Calculated properties

With PET-MAD-S 1.6 (machine-learned potential), we obtain for NaRaIrH6 (space group F-43m) a cell volume per atom of 14 Å3/atom.
Calculations on Ba3NF3 (space group P21/m) with HISS yield a calculated Eg of 2.6 eV.
Calculations on the (11-20) facet of PbSnTe2 (space group R-3m, rhombohedral) (9.0 Å thin film) with DFT-r2SCAN yield a surface energy γ of 0.2 J m-2.
Calculations on Ba2Ag6In (space group P-3m1, trigonal) with DFT-PBEsol yield a stiffness matrix element C44 of 23.65 GPa, a Γ-point frequency of the computational cell's topmost phonon branch of 134.2 cm⁻¹, a polycrystalline Poisson's ratio ν (Hill average) of 0.393, a longitudinal wave velocity of the polycrystalline aggregate of 2.981 km s⁻¹, a polycrystalline shear wave velocity of 1.253 km s⁻¹ and a Debye temperature from elastic constants of 146.7 K.
With rev-vdW-DF2, we obtain for Hf2RuAl3 (space group R-3m, rhombohedral) a DOS within ~0.4 eV of EF of 0.771 states/eV per atom.
With DFT-HSE06, we obtain for a neutral Ir vacancy in Fr4IrO4 (space group C2/m) (36-atom cell) (remark: not the ground state; doubtful) a calculated largest gap near EF of 0.622 eV.
With r2SCAN+D3(BJ), we obtain for CsRbO2Cl (space group Cm, monoclinic) a DOS within ~0.2 eV of EF of 1.796 states/eV per atom.
Calculations on PtAl4Ge (space group P4/mmm, tetragonal) with DFT-PBEsol (remark: without LO-TO splitting) yield a highest Γ-point phonon frequency of 360 cm⁻¹.